DFT results

According to r2SCAN+rVV10//rev-vdW-DF2, Al(CH3CH(CH2)CH3)2* + NiCl2* → Al(CH3CH(CH2)CH3)2Cl* + NiCl* on the Al-terminated NiAl(100) surface (remark: this method puts whole depositions too far uphill) has a ΔE_r (each adsorbed species calculated separately) of 0.19 eV.

According to r2SCAN+rVV10 on rev-vdW-DF2 geometries, an ordered monolayer of the carboxylic acid C3H6O2 (R-COOH → RCOO* + H*, R = ethyl, H* on a surface anion) on unpassivated (10-10) face of wurtzite ZnO (areal density 2.98 nm⁻², 1-molecule supercell) (remark: this kind of calculation missed its lab check; such changes were mostly too negative) has a work function shift relative to the uncoated surface, from the vacuum potential step in the absence of band bending of -1.10 eV.

According to optB86b-vdW on r2SCAN geometries, Si-site Cr in IrSi (Pnma) (chemical potentials bounded by the elemental phases or spontaneous vacancy formation, competing compounds not considered) (remark: not checked against measurements) has a dissolution energy of Cr from bulk Cr (Ir-rich) of 1.16 eV and a dissolution energy of Cr from bulk Cr (Si-rich) of 2.45 eV.

According to r2SCAN+rVV10 on r2SCAN geometries, one impact of a neutral 5 eV H atom on restructured form of amorphous Al2O3 with F (normal incidence at 0 K, aimed 0.1 Å off the highest Al, the path missing an F 1.3 Å above the top by 0.84 Å and a top-level Al by 0.10 Å, when the force on the projectile is largest) (remark: not checked against measurements; one trajectory, not a mean; a learned potential made the glass) has a potential energy U, with U = 0 for the slab at rest and the projectile infinitely far away of 2.32 eV.

At the r²SCAN level, Mo diffusion along the Σ11 [1-10] symmetric tilt boundary with a (113) boundary plane in fcc Rh (remark: this method missed its lab check) shows a total activation energy for diffusion along [1-10] of 2.50 eV, a total activation energy for diffusion along [33-2] of 3.43 eV, an activation energy difference relative to bulk diffusion, along the easiest direction of -1.44 eV and a lowest grain-boundary diffusion activation energy relative to bulk, including the segregation energy of -1.45 eV.

According to harmonic transition-state theory on RPBE//rev-vdW-DF2, the reaction MoH2(NH3)Cp2* → MoH2Cp2* + NH3* on Mo/N-terminated β-Mo2N(001) (remark: an adsorbate's ring lies on the surface, and has nearly left its metal; the program warned about an electronic state; the barrier may be far too high, as the path may not begin at the reactant's lowest pose) has a log10 of the reverse rate constant in s⁻¹ at 300 °C, per site at unit coverages of -3.2.

According to r2SCAN with a full core hole, an O atom (neighbours Ga at 1.79 Å (which has 4 O), Ga at 1.80 Å (4 O)) in a-Ga-Zn-O (cation ratio Ga:Zn = 1:1) (defect-free cell from quench 8, reconstructed into a lower-energy geometry, 1 eV spectral smearing, energy scale anchored to the experimental peak of ZnO) (remark: such values missed their lab check; a learned potential made the glass) has an onset energy of the oxygen K-edge NEXAFS spectrum at the 0.25 Mb level of 531.71 eV, a centroid energy of the O K-edge absorption spectrum between 528 and 548 eV of 538.53 eV, a photon energy of the 1st of 5 absorption maxima at the oxygen K edge of 532.9 eV, a photon energy of O K-edge absorption peak 2 of 5 of 536.6 eV, an O K-edge photoabsorption peak location (no. 3 of 5) of 539.1 eV and an oxygen K-edge absorption peak energy (4th of 5 peaks) of 545.0 eV.

At the HSE06 level, Ti on Si's site with added H near the HfO2/SiO2/Si0.75Ge0.25(001) interface, with Si0.75Ge0.25 strained to Si (Si0.75Ge0.25 side, 3.2 Å from interface 1, i.e. the upper (001) face of Si0.75Ge0.25 meeting SiO2) (remark: one site in one model; the passivant doesn't stay bonded at the defect) shows a spin-only total magnetic moment of the supercell, charge state 0 of 1 μ_B and a Hirshfeld spin moment of the Ti atom carrying the most spin, charge state 0 of 0.75 μ_B.

According to r2SCAN on r2SCAN+rVV10 geometries, an O atom (in HMnO; bonded to H and Mn; accepting an H bond from O) of the adsorbed product of the step O-Mn(EtCp)* + H2O → O-Mn(OH)* + EtCpH (earlier: Mn(EtCp)2 binds at O-H and loses EtCp as EtCpH) on α-cristobalite SiO2(101) with 4.9 single silanols per nm² (coverage 0.61 per nm²) (remark: the product may have lower forms) has a net Bader charge of the oxygen atom in the ground state of -1.30 e, a Bader charge on core-ionised O, counting the hole's positive charge of -0.77 e and a core-hole-induced increase in the adsorbate's Bader electron count (overestimates CT) of 0.22.

According to r²SCAN, an In atom (neighbours O at 2.10, 2.11, 2.14, 2.19, 2.24 and 2.34 Å; nearest metal Ga at 2.94 Å; 8.13 Å from the defect) at an O vacancy holding one H (charge 0; as H on metal; the missing O was bonded to 2 Ga and 2 Zn; nearest metals Zn at 1.7 Å, Zn at 2.0 Å, Ga at 2.2 Å, Ga at 2.4 Å and Zn at 3.4 Å) in a-InGaZnO4 (remark: a learned potential made the glass; this form is never the stable one in HSE06) has a N_s↑ − N_s↓ in the atom's PAW sphere of 0.002 electrons, a p-orbital spin population in the atom's PAW sphere of 0.001 electrons and a local d spin magnetization in the PAW sphere of 0.001 electrons.

According to LAK on r2SCAN geometries, an O atom (bonded to 2 In and 1 Zn; 2.99 Å from the defect) at an O vacancy with one H 4.0 Å away (charge -1; as H on metal; the missing O was bonded to 2 In and 2 Zn; the metals nearest to the vacant site are Ga at 1.6 Å, In at 1.6 Å, Zn at 2.1 Å, Ga at 3.2 Å and Zn at 3.4 Å) in amorphous In-Ga-Zn-O (In:Ga:Zn = 3:1:1) (remark: such values missed their lab check; a learned potential made the glass; it may ionize in a larger cell; metals trap two of the electrons, and in HSE06 such forms are almost never as stable as charge +1; the sign means little, as η is near 1) has a ¹⁷O C_Q of -3.09 MHz.

At the RPBE ΔSCF on r2SCAN+rVV10 geometries level, a surface Ta atom (bonded to H and 3 N, and to O of the adsorbate; level with the adsorbate-free surface's top heavy atom; one of 2 alike) beside reacted EtOH (split into C2H5O (on Ta) and H (on Ta)) on bare θ-TaN(0001), ending in Ta (adsorbate coverage of 1.12 per nm²) (remark: its lab check passed, but had no case like this; the surface is metastable, as it has a lower form; its calibration, in a metal, may not carry over; other products may be lower) shows a Ta 4f7/2 core-level binding energy (CLBE, Fermi-level reference, aligned to one measured peak) of 23.01 eV.

According to harmonic transition-state theory on optB88-vdW//rev-vdW-DF2, the reaction Si2H6* → 2 SiH3* on Si-terminated NbSi2(10-12) precovered with 3.9 N(CH3)2 per nm² (surface cell area 1.53 nm²) (remark: the same calculation in rev-vdW-DF2 missed its lab check on clean surfaces' barriers; the layer rearranges into a higher form than its reference, and a lower one may exist; an earlier saddle may be higher) has a log10 of the reverse rate constant in s⁻¹ at 300 °C, per site at unit coverages of 4.3 and a log10(s_r) at 300 °C, with s_r the reactive sticking coefficient without blocking by the layer of -6.2.

According to rev-vdW-DF2//r2SCAN+rVV10, the reaction OH(surface) + 1/2 F2(g) → F(surface) + 1/2 O2(g) + 1/2 H2(g) on OH-terminated Si(111) (one OH per top Si) with 0.9 OH per nm² replaced by F (1.15 nm² surface cell) (remark: r2SCAN+rVV10 missed its lab check on metals) has an average reaction energy from zero to this coverage of -0.58 eV.

At the r2SCAN with HSE06 band edges level, Nb-site Rh in trigonal LiNbO3 (remark: a further charge may be stable) shows a highest stable defect charge state of 2 e.

According to rev-vdW-DF2, the dissociation of adsorbed cyclo[CH(SiI2)CHCHCHCH] into adsorbed Cp and SiI2 on the Si-terminated HfSi(210) surface (lattice parameters b < c < a) (remark: not checked against measurements) has a ΔE_r (each adsorbed species calculated separately) of -0.42 eV.